Simulation summary

formula & case & method & remark & result \\
\hline
Si(100)-(2×1), with one Cl on each dimer atom & reaction Cl* + SiH3Cl → H* + SiH2Cl2, 1.18 nm² cell & ωB97M-V//r²SCAN+rVV10 & not checked against measurements & ΔE$_{r}$ for forming the adsorbed products from the non-interacting reactants -0.39 eV; net reaction energy with reactants and products at infinite separation -0.08 eV; by-product desorption energy 0.31 eV \\
H-transfer step from adsorbed CH$_{3}$CH$_{2}$CHC to the Ru(10$\bar{1}$1) surface, CH$_{3}$CH$_{2}$CHC* → CH$_{3}$CHCHC* + H* & - & RPBE//rev-vdW-DF2 & not checked against measurements & reaction energy at infinite separation of the adsorbed species -0.32 eV \\
amorphous SiO$_{2}$ with a surface Si-CH$_{3}$ density of 4.1 nm⁻² & etch step (*O)3Si(CH3) + HCl(g) → (*O)3SiCl + CH4(g) (HCl replacing CH3), reaction site: Si, initial bonds to O: 1.61, 1.64 and 1.66 Å, to C: 1.84 Å, bond broken: 1.84 Å, cell area: 1.45 nm² & HSE06-D3(BJ)//r²SCAN+rVV10 with a CCSD(T) cluster correction & not checked against measurements; may include the release of crowding strain; one patch of a glass that a learned potential made; one site of one small amorphous model & reaction energy ΔE$_{r}$ (free reactants → free products) -1.00 eV; E(adsorbed products) − E(separated reactants) -1.23 eV; desorption energy of the gas-phase product 0.23 eV \\
O* + NH* → N* + OH* on Rh(211) & - & RPBE//rev-vdW-DF2 & not checked against measurements & reaction energy at infinite separation of the adsorbed species -0.24 eV \\
bare Mo(110) & reaction HfCl4 → HfCl4* (between the inhibitors) at a full inhibitor layer of 3-hexyne (bound by hexyne → C6H9* + ½ H2; 3.3 per nm²), less one molecule per cell,, 1.54 nm² cell & rev-vdW-DF2//r²SCAN+rVV10 & not checked against measurements & ΔE$_{r}$ for forming the adsorbed products from the non-interacting reactants -1.67 eV \\
CNC(CH3)NCO(ads) → CH3C(N)NC(ads) + CO(ads) on Ir(111) & - & rev-vdW-DF2 & not checked against measurements & reaction energy at infinite separation of the adsorbed species -0.32 eV \\
breakdown of Si(CH$_{3}$)(OH) already adsorbed on tungsten (110) into CH$_{3}$* and SiOH* & - & RPBE//rev-vdW-DF2 & not checked against measurements & reaction energy at infinite separation of the adsorbed species -0.47 eV \\
NH$_{2}$N* → NHN* + H* on N/Ti-terminated TiN(100) & - & RPBE//rev-vdW-DF2 & not checked against measurements & reaction energy at infinite separation of the adsorbed species 0.26 eV \\
β-Si3N4(0001) with 6.0 OH and 6.0 NH per nm² & reaction [C4H12NSi]* + Ru(tmm)(CO)3 → [C4H12NSi]Ru(tmm)(CO)2* + CO (Ru(tmm)(CO)3 = tricarbonyl(trimethylenemethane)ruthenium) at a full inhibitor layer of bis(dimethylamino)dimethylsilane (bound by SiMe2(NMe2)2 + H* → SiC4H12N* + C2H7N; 2.0 per nm²), less one molecule per cell,, 1.50 nm² cell & HSE06-D3(BJ)//r²SCAN+rVV10 & not checked against measurements; the slab has a lower form & ΔE$_{r}$ for forming the adsorbed products from the non-interacting reactants 0.98 eV; net reaction energy with reactants and products at infinite separation 0.99 eV \\
bare copper(111) & reaction [CH3S]* + Ru(EtCp)2 → EtCp* + [CH3S]Ru(EtCp)* (Ru(EtCp)2 = bis(ethylcyclopentadienyl)ruthenium) at a full inhibitor layer of methanethiol (bound by MeSH → CH3S* + ½ H2; 6.1 per nm²), 1.48 nm² supercell & r²SCAN+rVV10 & not checked against measurements; a product has no bond to the surface, and might desorb & ΔE$_{r}$ for forming the adsorbed products from the non-interacting reactants 1.11 eV \\
formation of MoO(NH)(OH)Cl* and Cl* from MoO(NH)(OH)Cl$_{2}$* on the Mo/N-terminated β-Mo$_{2}$N(001) slab & - & optB88-vdW//rev-vdW-DF2 & this method puts whole depositions too far uphill & reaction energy at infinite separation of the adsorbed species -0.90 eV \\
conversion of adsorbed CCHC to adsorbed CHC plus an adsorbed C atom on the (131) surface of C54-type TiSi$_{2}$ (Si/Ti-terminated, a < b < c) & - & optB88-vdW//rev-vdW-DF2 & not checked against measurements; the surface itself rearranges & reaction energy at infinite separation of the adsorbed species 0.59 eV \\
reaction Ir(Me-amd)(CO)2* → Ir(Me-amd)(CO)* + CO* on Al/Ir-terminated IrAl(110) & Me-amd: N,N'-dimethylacetamidinate & rev-vdW-DF2 & this method puts whole depositions too far uphill & reaction energy at infinite separation of the adsorbed species -0.78 eV \\
*CH$_{2}$NC decomposition to *CH$_{2}$ + *CN over the Ni/Si-terminated (010) facet of NiSi (lattice constants b < a < c) & - & r²SCAN+rVV10//rev-vdW-DF2 & not checked against measurements & reaction energy at infinite separation of the adsorbed species -0.58 eV \\
breakdown of CHCHCHCHCHCHCCH already adsorbed on Al-terminated θ-CuAl$_{2}$(001) into co-products CHCHCHCHCCH* and C$_{2}$H$_{2}$* & - & r²SCAN+rVV10//rev-vdW-DF2 & not checked against measurements & reaction energy at infinite separation of the adsorbed species -0.22 eV \\
*CH3N(C)CH2CNCH + *O → *CH3N(C)CH2CNC + *OH on Ni(111) & - & r²SCAN+rVV10//rev-vdW-DF2 & not checked against measurements & reaction energy at infinite separation of the adsorbed species -0.16 eV \\
hydroxylated monoclinic ZrO2(-111), with 4.5 bridging OH per nm², carrying the product of O-H* + RuCp2 → O-Ru(C5H5)* + CpH & reaction Ru(C5H5)* + H2 → RuH* + CpH, 1.33 nm² cell & ωB97M-V//r²SCAN+rVV10 & not checked against measurements; the precursor's own reaction is doubtful & ΔE$_{r}$ for forming the adsorbed products from the non-interacting reactants 0.52 eV; net reaction energy with reactants and products at infinite separation 3.57 eV; by-product desorption energy 3.06 eV \\